{"compound": "Ba2TiRuO6", "space_group": "P4/mmm", "system": "-1% biaxial strain in the (001) plane", "method": "DFT-r2SCAN", "magnetization M [μ_B/atom]": 0.20}
{"compound": "Ga3Al2BN6", "space_group": "P3m1, no. 156", "method": "DFT-r2SCAN", "CBM effective mass [mₑ]": 0.28}
{"compound": "PtSeTe", "space_group": "P3m1, no. 156", "system": "+2% axial strain in the [1-100] direction", "method": "r²SCAN+D3(BJ)", "electronic DOS in a window of about ±0.2 eV centered on the Fermi energy [states/eV per atom]": 0.288, "avg. Fermi velocity vF [10⁵ m/s]": 5.087, "ΔE vs. the undeformed cell [meV/atom]": 3.404, "uniaxial stress (tension positive) [GPa]": 2.465}
{"compound": "Ti2Fe4SnC", "space_group": "P4/mmm, no. 123", "method": "DFT (LDA)", "enthalpy of formation [eV/atom]": 0.07}
{"compound": "EuH2", "space_group": "Fm-3m", "method": "DFT-PBEsol", "wavenumber of the lowest-lying optical phonon at the Brillouin zone centre (negative if imaginary) [1/cm]": 780.6}
{"compound": "In2PAs", "space_group": "P-4m2, no. 115", "method": "DFT (LDA)", "remark": "without LO-TO splitting", "top zone-centre optical mode [1/cm]": 305}
{"compound": "Sr2ZrRuO6", "space_group": "P4/mbm, no. 127", "method": "DFT-PBEsol", "remark": "doubtful: it includes the strain energy of another functional's geometry", "enthalpy of formation [eV/atom]": -2.62}
{"compound": "Sc2InN3", "space_group": "Immm, no. 71", "system": "(001) biaxial strain, ε = -2.4%", "method": "DFT-PBEsol", "static k value": 38.7}
{"compound": "VNbCo6", "space_group": "P4/mmm", "method": "DFT (LDA)", "remark": "doubtful", "enthalpy of formation [eV/atom]": -0.28}
{"compound": "LiInHf2O6", "space_group": "Pmm2, no. 25", "method": "DFT-PBEsol", "lattice parameter along the a axis [angstrom]": 3.545, "b-axis lattice constant [angstrom]": 7.933, "unit-cell parameter c [angstrom]": 4.967, "mass density [g/cm³]": 6.831, "average nearest-neighbor distance ⟨dNN⟩ [angstrom]": 2.002, "shortest O nearest-neighbour distance [angstrom]": 1.941}
{"compound": "InAlSb2", "space_group": "P3m1", "system": "+5.4% shear strain between [11-20] and [0001]", "method": "HSE06@PBE", "calculated band-gap energy [eV]": 0.98}
{"compound": "Sn2Ge2SeTe3", "space_group": "Cm, no. 8", "system": "-2% axial strain in the [001] direction", "method": "DFT-PBEsol", "remark": "doubtful: the gap is so narrow that the bands may be inverted", "CBM effective mass [mₑ]": 0.28}